Computed values

r2SCAN meta-GGA predicts that monoclinic Na₂TaSbO₆ in P2₁/c has a mixing energy relative to NaTaO₃ and NaSbO₃ in the Pnma structure of -13.09 meV per atom.